wurtzite Zn0.67Mg0.33O with S on 8.33% of the anion sites, stress-free, one quasi-random Zn32Mg16O44S4 cell / r2SCAN+rVV10 / volume per cation site 24.45 Å³ / c/a ratio 1.598 / mean internal parameter u 0.3821
tetragonal (P42/nmc) Hf0.5Zr0.5O2 with Gd on 12.5% of the cation sites and F on 6.25% of the anion sites, stress-free, one quasi-random Hf14Zr14Gd4O60F4 cell / r2SCAN+rVV10 / volume per cation site 34.20 Å³
tetragonal P42/nmc Hf0.5Zr0.5O2 co-doped with Al on 6.25% of cation sites and H on 3.12% of anion sites, fully relaxed, single Hf15Zr15Al2O62H2 SQS / r2SCAN+rVV10 (remark: the tetragonal cell is distorted, and is tetragonal only on average) / volume per cation site 33.17 Å³
antipolar orthorhombic Pbca ZrO2 with an yttrium cation fraction of 12.5% and a compensating oxygen-vacancy concentration of 3.12% of O sites, coherent with the (111) plane of the polar phase at 0% biaxial strain, in its own most stable orientation, one SQS supercell (Zr28Y4O62) / r2SCAN+rVV10 / volume per cation site 34.43 Å³ / mean in-plane stress (positive if tensile) -0.3 GPa
polar orthorhombic (Pca21) HfO2 with Si on 3.12% of the cation sites and Sn on 3.12% of the cation sites, stress-free boundary conditions, one quasirandom Hf30SiSnO64 simulation cell, whole-cell polarization switching that swaps polar and spacer layers / r2SCAN+rVV10 (remark: another path to the same state is lower) / volume per cation site (at the transition state) 34.74 Å³ / calculated band gap (at the transition state) 5.0 eV
(Na, Y) co-doped layered hexagonal ZnO with 4.17% Na and 4.17% Y on the cation sites, layers held flat, fully relaxed, single Zn44Na2Y2O48 SQS / r2SCAN+rVV10 / volume per cation site 23.01 Å³ / c/a ratio 1.297
wurtzite-structure GaN with 33.3% of its cation sites occupied by Gd, (0001) film under -1% biaxial strain, one quasirandom Ga32Gd16N48 supercell, lowest of the unconstrained polarization-reversal paths found, 48 f.u. reversed / r2SCAN+rVV10 (remark: 4f levels left out) / volume per cation site (at the transition state) 27.03 Å³ / c/a ratio (at the transition state) 1.631 / calculated band gap (at the transition state) 1.9 eV
rock salt GaN with Be on 8.33% of the cation sites and Si on 8.33% of the cation sites, stress-free, one quasi-random Ga40Be4Si4N48 cell / r2SCAN+rVV10 / volume per cation site 18.24 Å³